Calculated properties

amorphous In-Ga-Zn-O (In:Ga:Zn = 1:1:2), O atom (neighbours Ga at 1.87 Å (which has 4 O), Zn at 1.90 Å (3 O), In at 2.25 Å (6 O); 3.27 Å from the defect) at an O vacancy holding one H (charge 0; as H on metal; the missing O was bonded to 1 In, 1 Ga and 2 Zn; nearest metals In at 1.6 Å, Zn at 2.3 Å, Zn at 2.4 Å, Ga at 2.4 Å and Ga at 3.5 Å)
functional: DFT-r2SCAN
remark: not checked against measurements; a learned potential made the glass; this form is never the stable one in HSE06
isotropic component of the ¹⁷O hyperfine tensor: -27.9 MHz
¹⁷O hyperfine principal value (smallest in magnitude): -16.1 MHz
intermediate-magnitude principal component of the oxygen-17 hyperfine interaction: -16.2 MHz
largest-magnitude principal component of the oxygen-17 hyperfine interaction: -51.5 MHz

α-Ga2O3 (R-3c) doped with Ce on 6.25% of the Ga sites (2.6×10²¹ cm⁻³), non-SOC calculation, ordered array of neutral impurities, host at its undoped r2SCAN lattice constants
functional: DFT-r2SCAN
remark: the same calculation in HSE06 missed its lab check; dopant states pin the Fermi level, so the carrier count is an estimate
computed ΔEg on doping (host-like band edges): 0.314 eV

tetragonal hafnium(IV) silicate (I41/amd, No. 141), gadolinium replacing silicon
functional: DD-RSH-CAM
remark: the carriers may be the host's own; a charge may not be stable; this method missed its lab check; 4f levels left out
charge-state transition level (+2/+3) referenced to the VBM: 1.23 eV
charge-state transition level (+2/+3) under the CBM: 7.67 eV

MgO (Fm-3m), N on O's site next to Na on Mg's site, charge -1, spin 1/2, about C4v symmetry, nucleus: N with 5 Mg at 2.10 to 2.12 Å and 1 Na at 2.21 Å, part of the defect and with the most spin
functional: DFT-HSE06
¹⁴N HFC principal value Aii (lowest in magnitude): -22.9 MHz
¹⁴N A-tensor eigenvalue of intermediate magnitude: -22.9 MHz
largest-magnitude principal component of the nitrogen-14 hyperfine interaction: 89.3 MHz
core-polarization contribution to the ¹⁴N isotropic hyperfine coupling constant: -36.5 MHz

NH2/NH-terminated amorphous Si3N4 after structural rearrangement, one impact of a neutral 25 eV Ne atom, normal incidence, impact line 1.12 Å from a N atom 4.2 Å below the top and 0.41 Å from a Si atom 5.2 Å below the top, slab at 0 K
functional: r2SCAN molecular dynamics
remark: one trajectory, not a mean; a learned potential made the glass
max. Ne depth relative to the highest host atom (positive below, negative above): 4.27 angstrom
r_min(projectile–H) over the trajectory: 1.61 angstrom
r_min(projectile–N) over the trajectory: 1.55 angstrom
r_min(projectile–Si) over the trajectory: 1.37 angstrom
max. recoil energy (target Si atoms): 2.90 eV
max. recoil energy (target N atoms): 5.15 eV

ZnS in the cubic F-43m structure with 3.12% of the Zn atoms replaced by Ga (8.0×10²⁰ cm⁻³), non-SOC calculation, ordered array of neutral impurities, host at its undoped r2SCAN lattice constants
functional: LAK on r2SCAN geometries
remark: not checked against measurements
shift of the valence band maximum on doping, referenced to the host atomic cores: -0.013 eV
unfolded spectral weight of the valence band maximum: 99 %
Ga character of the VBM: 0.2 %
Ev(minority spin) − Ev(majority spin): 0.014 eV

C-type yttrium sesquioxide, nitrogen replacing oxygen, charge +4, C1 symmetry, local vibrational mode: the highest of 3
functional: HSE06 at r2SCAN's lattice
remark: its lab check passed, but had no case like this
harmonic wavenumber ν̃: 1148 cm-1

a-Ga-Zn-O (cation ratio Ga:Zn = 1:5), Zn atom (bonded to 4 O; 3.22 Å from the defect) at interstitial H (charge -1; as H on metal; nearest metals Zn at 1.7 Å, Ga at 1.8 Å, Zn at 2.2 Å, Zn at 3.0 Å and Zn at 3.1 Å)
functional: HSE06 on r2SCAN geometries
remark: such values missed their lab check; a learned potential made the glass; usually not the lowest form at this charge
⁶⁷Zn quadrupolar coupling constant C_Q: -23.8 MHz

rhombohedral lanthanum aluminium oxide (R-3c, No. 167), tungsten replacing lanthanum
functional: DFT-HSE06
remark: a charge may not be stable
lowest charge state that is stable: -2 e

amorphous In-Ga-Zn-O (In:Ga:Zn = 2:1:2), O atom (neighbours Zn at 1.97 Å (which has 4 O), Zn at 2.09 Å (5 O), In at 2.10 Å (5 O), In at 2.18 Å (6 O)), quenched, defect-free, sample ID 7
functional: DFT-r2SCAN
remark: not checked against measurements; a learned potential made the glass
O 1s BE shift (initial state only) vs. mean O BE of the defect-free film: -0.32 eV

InSb (F-43m) with Hg on 3.12% of the In sites (4.5×10²⁰ cm⁻³), periodic array of neutral dopants, at the undoped r2SCAN+rVV10 lattice, no spin-orbit coupling
functional: LAK on r2SCAN geometries
remark: not checked against measurements
free-hole-to-acceptor ratio p/NA: 1

Mo(NH3)I2_ads → MoI2_ads + NH3_ads on Mo2N(001) (β phase, Mo/N surface termination)
functional: RPBE//rev-vdW-DF2
remark: the barrier may be far too high, as the path may not begin at the reactant's lowest pose
Ea from the adsorbed reactant: 0.67 eV

amorphous In-Ga-Zn-O (In:Ga:Zn = 3:2:1), Ga atom (bonded to 4 O; 3.42 Å from the defect) at an O vacancy (charge 0; the missing O was bonded to 3 In; nearest metals In at 1.9 Å, In at 1.9 Å, In at 2.5 Å, In at 3.0 Å and Ga at 3.4 Å)
functional: DFT-r2SCAN
remark: such values missed their lab check; a learned potential made the glass
⁷¹Ga quadrupole coupling constant (C_Q): 16.7 MHz
quadrupole asymmetry parameter η: 0.52

the reaction HCOOH* → HCO* + OH* on Ir(111) precovered with 1.9 hfac per nm², 1.61 nm² cell, hfac: hexafluoroacetylacetonate
functional: harmonic transition-state theory on optB88-vdW//rev-vdW-DF2
remark: the same calculation in rev-vdW-DF2 missed its lab check on clean surfaces' barriers; the layer rearranges into a higher form than its reference, and a lower one may exist
log10 of the reverse rate coefficient in s⁻¹ per surface site at 300 °C, for unit coverages of the reacting species: 9.3

hydrogen-passivated (2×1) reconstruction of the germanium (001) surface, outside the reaction site, reaction InCl3(g) → InCl2* + Cl* (dissociative adsorption) at the two atoms of one dimer (bare Ge and bare Ge), 2.56 nm² simulation cell
functional: r2SCAN+rVV10
zero-point correction to ΔE_rxn, from the separated reactants to the product: 0.03 eV

θ-Al2O3 (C2/m), vacancy of Al, on the Al site with 4 O neighbours at a mean 1.77 Å, net spin 2 μB at charge -1 and 1 μB at charge -2, in a metastable form at charge -1
functional: HISS
remark: such values missed their lab check
FWHM at 0 K of the luminescence from electron capture by a centre of charge -1: 0.82 eV

α-cristobalite SiO2(101) with a single-silanol density of 4.9 nm⁻², band of the O-H stretch of hydrogen-bonded OH bonded to Si (one mode per cell) at the reacting site after the step B-O-H* + HfCl4 → B-O-HfCl3* + HCl (earlier: BCl3 binds at O-H and loses Cl as HCl, then H2O replaces the grafted group's Cl with OH, releasing HCl (twice)), slab model with a cell area of 1.6 nm²
functional: DFT-PBEsol
remark: such values missed their lab check in r2SCAN+rVV10; the product may have lower forms
band position (harmonic approximation): 3097 cm-1

free-standing (100) slab of polar orthorhombic (Pca21) Hf0.5Zr0.5O2 with 6 cation layers, polarization on c, alternating Hf and Zr layers, (1×2) cell, bare surfaces, 2 Lu-for-Hf substitution and 1 O vacancy per 51 Å² cell, dopants in the middle layers
functional: r2SCAN+rVV10
remark: not checked against measurements; includes a rearrangement of a face
solution energy of Lu taking up bixbyite Lu2O3 and giving off monoclinic HfO2: 0.539 eV per Lu

BN (F-43m), Mn on B's site, charge +2, spin 1, about Td symmetry, nucleus: B with 4 N at 1.54 to 1.58 Å, 2.63 Å from the atom with the most spin, mean of 12 alike
functional: r2SCAN on HSE06 geometries
boron-11 quadrupole coupling constant (QCC): 0.94 MHz
spin density integrated over the atom's Voronoi cell: 0.013 electrons

pristine rhodium (111) substrate, surface Rh atom (bonded to 9 Rh, and to Br of the adsorbate; level with the adsorbate-free surface's top heavy atom; one of 4 alike) beside intact adsorbed TiBr4, 1.01 nm⁻² coverage
functional: r2SCAN ΔSCF on r2SCAN+rVV10 geometries
remark: its lab check passed, but had no case like this; partly dissociated, with a bond stretched by over 18%
Rh 3d5/2 binding energy (referenced to the Fermi level, calibrated to one measured line): 306.84 eV
ΔEB(Rh 3d5/2) relative to the substrate line: -0.38 eV
Rh 3d5/2 CLS in the initial-state approximation, relative to the substrate peak: -0.45 eV
ΔBE_final(Rh 3d5/2) vs. substrate peak: 0.07 eV

Zn vacancy near the interface of amorphous HfO2 on amorphous InGaZn4O7, within non-crystalline InGaZn4O7, 2.2 Å from interface no. 1
functional: TASK
remark: one site in one model; the glass itself may hold the carrier; the defect moves or rebonds away from this site; includes a wider rearrangement of the stack; the same calculation in HSE06 missed its lab check
(+1/-2) charge transition level above the a-InGaZn4O7 VBM: 0.46 eV

amorphous-phase Ti54Al36O10, quenched from the melt, no thermal motion
functional: LDA + Kubo-Greenwood on PBEsol geometries
remark: the same calculation in r2SCAN missed its lab check on glasses; a learned potential made the glass
residual resistivity ρ0: 198 micro-ohm cm

hydroxylated monoclinic ZrO2(-111), with 4.5 bridging OH per nm², N atom (bonded to H, C and Si, and to Zr of the surface) of intact adsorbed SiH2(NHtBu)2, coverage 0.75 per nm²
functional: PBEsol ΔSCF on r2SCAN+rVV10 geometries
remark: not checked against measurements; a bond of the surface opens
core-level N 1s binding-energy shift (relative to N bonded to H, C and Si in gaseous SiH2(NHtBu)2): -0.56 eV

the reaction SiH4* → SiH3* + H* on Mo(110) precovered with 2.3 (Cp) per nm², 1.75 nm² cell
functional: optB88-vdW//rev-vdW-DF2
remark: not checked against measurements; an adsorbed state may be short-lived; it may split as it lands
reaction energy for separately adsorbed reactants and products: -0.45 eV